Task: estimate the vdW-DF-cx result for Pb3SiGe4 (space group R3m) (remark: doubtful: it includes the strain energy of another functional's geometry).
Answer: formation energy 0.3 eV atom⁻¹